Relaxed structures from a DFT study of C on O's site in Al2O3 (R-3c)

They can include metastable forms and reference structures, such as a clean host or a free molecule. Learned potentials proposed many of the starting structures, and made any amorphous part.

A periodic cell (Al76CO113, charge -1, net moment 1 μB), relaxed in HSE06:
190
Lattice="4.7596 10.9917 -4.3321 7.1393 -9.6178 -4.3321 -11.8989 -1.374 -4.3321" pbc="T T T"
Al 0.027 -0.117 -11.094
Al -2.358 1.365 -10.597
Al 2.368 1.366 -10.607
O 1.752 -2.8 -9.772
O 4.066 -1.253 -9.756
O 4.028 1.265 -9.751
O -3.098 2.851 -9.76
O -0.924 4.122 -9.75
O -3.105 5.38 -9.757
O -3.122 -5.389 -9.739
O -0.937 -4.167 -9.683
O -3.105 -2.859 -9.737
O -0.728 -1.275 -9.652
O -3.306 0.004 -9.748
O 1.464 0.002 -9.745
O 6.22 0.01 -9.748
O -0.726 1.259 -9.733
O 1.65 2.858 -9.747
Al 0.093 -2.803 -9.124
Al 0.068 -5.593 -8.911
Al -4.771 -5.509 -8.91
Al -2.428 -1.36 -8.898
Al 7.14 -1.374 -8.906
Al 2.451 -1.325 -8.918
Al -4.754 2.751 -8.927
Al 0 2.76 -8.91
Al 4.753 2.76 -8.916
Al -2.383 6.869 -8.91
Al 2.458 -4.14 -8.493
Al -4.756 -8.26 -8.415
Al -2.409 -4.181 -8.421
Al -4.774 0.009 -8.431
Al 4.785 0.014 -8.429
Al 9.518 -0.007 -8.432
Al -0.025 0.059 -8.424
Al -2.381 4.124 -8.429
Al 2.381 4.128 -8.42
Al -4.76 8.244 -8.446
O 10.357 -1.373 -7.679
O -6.367 5.53 -7.695
O -6.363 8.205 -7.692
O -3.839 -9.628 -7.578
O -6.41 -8.359 -7.583
O -1.658 -8.365 -7.584
O -4.042 -6.766 -7.574
O 0.728 -6.82 -7.598
O -6.222 -5.501 -7.586
O -1.499 -5.529 -7.56
O 3.32 -5.511 -7.594
O -4.044 -4.237 -7.575
O 5.496 -4.236 -7.579
C 0.66 -4.112 -7.643
O -6.409 -2.639 -7.586
O -1.656 -2.626 -7.606
O 3.125 -2.618 -7.579
O 7.872 -2.632 -7.573
O -3.851 -1.367 -7.577
O 0.877 -1.363 -7.629
O 5.683 -1.372 -7.583
O -6.416 -0.117 -7.589
O -1.671 -0.097 -7.559
O 3.114 -0.109 -7.587
O 7.855 -0.104 -7.585
O -4.024 1.482 -7.592
O 0.733 1.5 -7.576
O 5.488 1.49 -7.583
O 10.247 1.477 -7.559
O -6.213 2.721 -7.609
O 3.299 2.745 -7.585
O 8.062 2.75 -7.585
O -1.452 2.753 -7.582
O -4.021 4.005 -7.608
O 0.73 4.012 -7.579
O 5.478 4.007 -7.592
O -1.64 5.605 -7.589
O 3.092 5.603 -7.564
O -3.819 6.868 -7.595
O 0.912 6.874 -7.583
O -1.645 8.132 -7.584
O -4.015 9.732 -7.592
Al 9.604 -2.679 -6.762
Al -4.844 5.523 -6.808
Al -7.149 -6.874 -6.744
Al -2.388 -6.886 -6.727
Al 2.362 -6.862 -6.745
Al -4.769 -2.752 -6.734
Al 4.77 -2.748 -6.739
Al -7.138 1.373 -6.749
Al -2.38 1.391 -6.733
Al 2.382 1.377 -6.736
Al 7.142 1.375 -6.746
Al 0.006 5.501 -6.733
Al 4.751 5.497 -6.729
Al -2.377 9.615 -6.745
Al -0.056 -2.719 -6.549
Al 2.38 -9.611 -6.26
Al -4.764 -5.499 -6.258
Al 4.756 -5.501 -6.262
Al -0.03 -5.439 -6.269
Al -7.142 -1.376 -6.265
Al 2.391 -1.387 -6.26
Al 7.156 -1.384 -6.266
Al -4.747 2.746 -6.297
Al 4.76 2.748 -6.266
Al -9.525 2.766 -6.259
Al 0.006 2.752 -6.257
Al -2.38 6.855 -6.273
Al -2.412 -1.343 -6.248
Al 2.394 6.885 -6.22
Al 7.124 6.876 -6.243
O -10.22 -1.458 -5.464
O -5.461 4.214 -5.486
O 6.229 5.455 -5.468
O 4.021 -9.716 -5.413
O 1.646 -8.131 -5.417
O 6.412 -8.134 -5.411
O -0.928 -6.858 -5.413
O 3.834 -6.871 -5.419
O -3.125 -5.608 -5.4
O 1.643 -5.605 -5.421
O 6.404 -5.615 -5.416
O -5.491 -4.009 -5.419
O 4.025 -4.01 -5.424
O 6.215 -2.75 -5.416
O -8.047 -2.746 -5.425
O -3.307 -2.741 -5.419
O 1.449 -2.716 -5.374
O -5.49 -1.484 -5.42
O -0.765 -1.462 -5.387
O 4.035 -1.486 -5.419
O -7.866 0.105 -5.421
O -3.12 0.125 -5.409
O 1.643 0.101 -5.433
O 6.414 0.106 -5.416
O -10.443 1.378 -5.416
O -5.678 1.367 -5.435
O -0.92 1.379 -5.415
O 3.837 1.368 -5.424
O -7.869 2.613 -5.426
O -3.1 2.634 -5.425
O 1.655 2.634 -5.415
O 6.412 2.627 -5.425
O -0.715 4.232 -5.415
O 4.026 4.217 -5.417
O -3.27 5.483 -5.421
O 1.457 5.499 -5.406
O 4.035 6.743 -5.424
O -0.73 6.755 -5.415
O 1.608 8.369 -5.448
O 6.423 8.365 -5.433
O 3.82 9.625 -5.42
O -0.772 -3.99 -5.313
Al 4.758 -8.245 -4.57
Al 2.375 -4.123 -4.569
Al -9.526 -0.006 -4.579
Al -4.765 0.007 -4.572
Al -0.002 0.014 -4.553
Al 4.761 -0.005 -4.578
Al -2.356 4.112 -4.581
Al 2.384 4.124 -4.566
Al -2.414 -4.123 -4.533
Al 4.759 8.243 -4.373
Al 2.375 -6.869 -4.096
Al 4.756 -2.752 -4.094
Al -4.764 -2.738 -4.088
Al -7.149 1.339 -4.098
Al -2.385 1.376 -4.086
Al 2.382 1.372 -4.091
Al 0.013 5.506 -4.08
Al 4.766 5.492 -4.11
Al -0.021 -2.756 -3.993
O 3.11 -5.384 -3.263
O 3.111 -2.861 -3.258
O -4.032 -1.25 -3.257
O -6.215 -0.011 -3.255
O 3.305 -0.008 -3.266
O -4.036 1.268 -3.25
O 0.729 1.264 -3.259
O -1.643 2.856 -3.252
O 3.107 2.854 -3.252
O 0.927 -4.128 -3.242
O -1.674 -2.851 -3.218
O 0.72 -1.254 -3.245
O -1.463 0.011 -3.247
O 0.923 4.119 -3.248
O 3.114 5.379 -3.236
Al -2.382 -1.363 -2.386
Al 2.376 -1.381 -2.402
Al 0.005 2.742 -2.402
Al -0.002 -0.019 -1.899

A periodic cell (Al76CO113, charge -2), relaxed in HSE06:
190
Lattice="4.7596 10.9917 -4.3321 7.1393 -9.6178 -4.3321 -11.8989 -1.374 -4.3321" pbc="T T T"
Al -0.002 -0.008 -11.083
Al 0.003 -2.754 -10.598
Al -2.378 1.37 -10.589
Al 2.381 1.372 -10.595
O -3.114 -5.385 -9.751
O -0.92 -4.127 -9.752
O -3.094 -2.867 -9.762
O 1.651 -2.859 -9.75
O -0.714 -1.276 -9.782
O -3.303 -0.001 -9.76
O 1.469 -0.008 -9.759
O -0.71 1.267 -9.784
O -3.106 2.866 -9.763
O 1.651 2.857 -9.753
O -3.109 5.381 -9.75
O 4.03 -1.258 -9.748
O 6.202 0.012 -9.733
O 4.023 1.265 -9.745
O -0.92 4.117 -9.749
Al -4.76 -5.498 -8.904
Al 0 -5.498 -8.909
Al -2.363 -1.368 -8.885
Al 2.387 -1.38 -8.904
Al 7.141 -1.361 -8.908
Al -4.764 2.747 -8.904
Al -0.006 2.738 -8.905
Al 4.754 2.747 -8.898
Al -2.381 6.86 -8.904
Al -4.762 -8.248 -8.432
Al -2.384 -4.116 -8.422
Al 2.381 -4.123 -8.423
Al -4.735 0.002 -8.388
Al 0.025 -0.002 -8.448
Al 4.763 0.004 -8.425
Al 9.521 -0.001 -8.44
Al -2.381 4.102 -8.41
Al 2.377 4.117 -8.427
Al -4.757 8.24 -8.428
O -3.856 -1.439 -7.665
O -1.592 -0.122 -7.69
O -3.832 -9.623 -7.589
O -6.41 -8.355 -7.582
O -1.653 -8.356 -7.582
O -4.033 -6.766 -7.583
O 0.712 -6.745 -7.57
O -6.221 -5.505 -7.586
O -1.468 -5.494 -7.579
O -4.04 -4.251 -7.588
O 0.726 -4.23 -7.583
O 5.496 -4.225 -7.58
O -1.645 -2.651 -7.579
O -6.418 -2.645 -7.589
O 3.117 -2.634 -7.583
O 7.868 -2.635 -7.581
O 0.943 -1.379 -7.593
O 5.683 -1.374 -7.582
O 10.444 -1.379 -7.588
O -6.407 -0.113 -7.575
O 3.117 -0.111 -7.581
O 7.868 -0.111 -7.582
O -4.049 1.542 -7.648
O 0.759 1.489 -7.614
O 5.483 1.487 -7.576
O 10.248 1.484 -7.589
O -1.447 2.734 -7.59
O 3.305 2.749 -7.582
O 8.061 2.747 -7.576
O -6.235 2.761 -7.586
O -4.039 4.033 -7.6
O 0.733 4.015 -7.582
O 5.482 4.017 -7.574
O -6.412 5.609 -7.583
O -1.655 5.6 -7.575
O 3.107 5.605 -7.582
O -3.842 6.868 -7.582
O 0.921 6.859 -7.575
O -6.403 8.129 -7.591
O -1.661 8.118 -7.575
O -4.029 9.727 -7.583
O 3.294 -5.467 -7.549
Al -7.14 -6.875 -6.733
Al -2.384 -6.873 -6.74
Al 2.367 -6.849 -6.716
Al -4.758 -2.745 -6.739
Al 0 -2.742 -6.742
Al 4.763 -2.746 -6.738
Al 9.519 -2.744 -6.738
Al -2.372 1.286 -6.711
Al -7.138 1.387 -6.733
Al 2.379 1.372 -6.737
Al 7.137 1.375 -6.723
Al -4.757 5.487 -6.734
Al -0.002 5.499 -6.736
Al 4.757 5.5 -6.738
Al -2.373 9.621 -6.742
Al 2.377 -9.6 -6.279
Al -4.763 -5.5 -6.257
Al -0.008 -5.494 -6.26
Al 4.758 -5.504 -6.26
Al -7.15 -1.381 -6.257
Al 2.38 -1.374 -6.254
Al 7.147 -1.368 -6.255
Al -9.53 2.747 -6.259
Al 4.76 2.748 -6.254
Al 0.009 2.762 -6.265
Al -2.381 6.875 -6.259
Al 2.376 6.882 -6.26
Al 7.141 6.867 -6.257
Al -2.392 -1.37 -6.187
Al -4.721 2.72 -6.245
O 4.032 -9.73 -5.405
O 1.633 -8.127 -5.383
O 6.416 -8.126 -5.402
O -0.927 -6.872 -5.413
O 3.835 -6.85 -5.38
O -3.11 -5.625 -5.415
O 1.642 -5.606 -5.406
O 6.412 -5.604 -5.417
O -5.505 -4.04 -5.415
O -0.726 -4.025 -5.41
O 4.041 -4.009 -5.41
O -8.075 -2.76 -5.417
O -3.327 -2.828 -5.428
O 1.486 -2.767 -5.422
O 6.221 -2.746 -5.417
O -10.247 -1.491 -5.412
O -5.546 -1.547 -5.404
O -0.657 -1.526 -5.424
O 4.034 -1.486 -5.417
O -7.886 0.108 -5.421
C -3.101 0.124 -5.416
O 1.659 0.112 -5.415
O 6.402 0.113 -5.43
O -10.445 1.376 -5.413
O -5.753 1.415 -5.409
O -0.806 1.436 -5.413
O 3.842 1.373 -5.412
O -7.9 2.65 -5.409
O 1.678 2.65 -5.428
O 6.401 2.637 -5.426
O -3.111 2.767 -5.418
O -5.49 4.238 -5.416
O 4.03 4.238 -5.418
O -0.711 4.261 -5.415
O -3.302 5.525 -5.403
O 1.466 5.503 -5.412
O 6.213 5.498 -5.42
O -0.727 6.771 -5.415
O 4.031 6.758 -5.42
O 6.41 8.347 -5.415
O 1.657 8.35 -5.402
O 3.843 9.609 -5.406
Al 4.756 -8.244 -4.575
Al -2.382 -4.134 -4.575
Al 2.387 -4.127 -4.571
Al -9.522 0 -4.577
Al -4.75 -0.008 -4.645
Al -0.041 0.02 -4.587
Al 4.77 0.001 -4.571
Al -2.369 4.138 -4.567
Al 2.384 4.124 -4.574
Al 4.759 8.244 -4.576
Al 2.375 -6.877 -4.082
Al 4.761 -2.751 -4.093
Al -4.759 -2.744 -4.092
Al 0.01 -2.74 -4.1
Al -2.459 1.337 -4.122
Al -7.136 1.376 -4.092
Al 2.377 1.372 -4.095
Al 0.006 5.502 -4.095
Al 4.759 5.496 -4.09
O -1.653 -2.858 -3.256
O -6.234 -0.001 -3.254
O 3.305 -0.003 -3.25
O 3.11 2.863 -3.251
O 0.921 4.122 -3.251
O 3.103 5.389 -3.254
O 3.103 -5.383 -3.245
O 0.923 -4.12 -3.249
O 3.113 -2.865 -3.248
O -4.078 -1.31 -3.167
O 0.748 -1.272 -3.247
O -1.398 0.013 -3.184
O 0.756 1.267 -3.231
O -1.664 2.863 -3.241
O -4.069 1.309 -3.143
Al -2.39 -1.35 -2.443
Al 2.378 -1.378 -2.41
Al -0.014 2.737 -2.422
Al 0.002 -0.005 -1.927
